DFT results

According to PBE0-D3(BJ)/SMD//B3LYP-D4, F⁻ attack on the Si-Si bond of SiH3-SiH3 in aqueous solution (silicon cluster model) (6 extra explicit H2O, [etchant] = 1 M, associative pathway) (remark: this method missed its lab check; rough, as its top isn't a saddle) has an overall free-energy barrier ΔG‡ (25 °C, largest climb from the reactants or any earlier minimum) of 93.3 kJ mol⁻¹ and a log10 k (Eyring, per bond, k in s⁻¹, 25 °C, 1 M etchant) of -3.5.
According to ωB97M-V/SMD//B3LYP-D4, the aqueous Si(OH)2F-OSi(OH)3 + HF reaction (Si–O cleavage, SiO2 cluster model) (2 extra explicit H2O, [etchant] = 1 M, associative pathway) (remark: this method missed its lab check) has an overall free-energy barrier ΔG‡ (25 °C, largest climb from the reactants or any earlier minimum) of 42.1 kJ mol⁻¹, a log10 k (Eyring, per bond, k in s⁻¹, 25 °C, 1 M etchant) of 5.4 and a dilute-limit log k at 25 °C (k = second-order Eyring rate constant per bond in M⁻¹ s⁻¹) of 5.4.
At the ωB97M-V/C-PCM//B3LYP-D4 level, the Ga(OH)2(H2O)-OZn(OH)(H2O)2 + H3PO4 reaction in water (Ga-O cleavage, cluster model of In, Ga, Zn or Sn oxide, e.g. IGZO, ITO) (1 M etchant, +3 explicit H2O, direct reaction, no adduct formed) (remark: this method missed its lab check; another path, with a much lower barrier, may be taken instead; the metal has fewer neighbors than in many solids, so may react far more easily than its film; the metal may hold too few waters; ωB97M-V's barriers on metals are below measured ones; forms with a further bridge, which can be much lower, were left out) shows an overall free-energy barrier ΔG‡ (25 °C, largest climb from the reactants or any earlier minimum) of 46.9 kJ mol⁻¹ and a log10 k (Eyring, per bond, k in s⁻¹, 25 °C, 1 M etchant) of 4.6.
According to ωB97M-V/SMD//B3LYP-D4, Si-Si bond cleavage in Si(SiH3)2F-SiH3 (a cluster model of silicon) by NH2O⁻ in aqueous solution (with 3 extra explicit water molecules and 1 M etchant, via an associative route other than the lowest route identified) (remark: this method missed its lab check; rough, as a constrained structure stands in for a saddle) has an overall free-energy barrier ΔG‡ (25 °C, largest climb from the reactants or any earlier minimum) of 76.9 kJ mol⁻¹.
At the ωB97M-V/SMD//B3LYP-D4 level, the aqueous cleavage of the Si-H bond of Si(OH)-H on an edge of a ten-atom cage cut from silicon and capped with H, as on a (100) face (a cluster model of silicon) by OH⁻ with N(CH3)4⁺ (3 further explicit waters, etchant at 1 mol/L, its parts already together, an alternative to the lowest path found, associative path) (remark: this method missed its lab check) shows an overall free-energy barrier ΔG‡ (25 °C, largest climb from the reactants or any earlier minimum) of 52.8 kJ mol⁻¹.
According to PBE0-D3(BJ)/SMD//B3LYP-D4, the aqueous Si(OH)2F-OSiH3 + HF reaction (Si–O cleavage, SiO2 cluster model) (1 supplementary explicit water, [etchant] 1 mol/L, associative route offered as an alternative to the lowest one found) (remark: this method missed its lab check; a structure keeps a stray imaginary mode) has an overall free-energy barrier ΔG‡ (25 °C, largest climb from the reactants or any earlier minimum) of 64.3 kJ mol⁻¹.
According to ωB97M-V/C-PCM//B3LYP-D4, the aqueous cleavage of the Si-Ge bond of SiH2-Ge on an edge of a ten-atom cage cut from silicon and capped with H, as on a (100) face, with Si elsewhere (a cluster model of SiGe) by OH⁻ (3 further explicit waters, etchant at 1 mol/L, direct path with no adduct) (remark: this method missed its lab check; ωB97M-V's barriers for Ge and SiGe are far above those from measured etch rates) has an overall free-energy barrier ΔG‡ (25 °C, largest climb from the reactants or any earlier minimum) of 49.2 kJ mol⁻¹ and a log10 k (Eyring, per bond, k in s⁻¹, 25 °C, 1 M etchant) of 4.2.
According to ωB97M-V/C-PCM//B3LYP-D4, the aqueous etch step in which HF2⁻ breaks the Si-N bond of Si(NH2)2-NH in silicon nitride modeled as the ring cluster Si(NH2)2NH(SiH2NH)3 (with 3 extra explicit water molecules and 1 M etchant, via an associative route other than the lowest route identified) (remark: this method missed its lab check; ωB97M-V's Si-N barriers are far below those from measured etch rates) has an overall free-energy barrier ΔG‡ (25 °C, largest climb from the reactants or any earlier minimum) of 71.2 kJ mol⁻¹.